DFT results

## SnKAs (space group P6_3mc)
GGA-PBEsol results
Hill shear modulus: 16.81 GPa
Young's modulus E in the Hill approximation: 41.86 GPa
elastic modulus C11: 56.16 GPa
elastic modulus C12: 17.91 GPa
elastic modulus C13: 15.69 GPa

## rocksalt magnesium monosulfide (space group Fm-3m), uniaxial strain ∥ [110]: +3%
GGA-PBEsol results
mass per unit volume: 2.648 g/cm³
mean nearest-neighbour distance: 2.573 Å
d_min(S–first shell): 2.573 Å
d_max from S to its first coordination shell: 2.621 Å
average transverse strain: -0.631 %
experimental value: unstrained MgS (NaCl type, Fm-3m): density = 2.66 g/cm³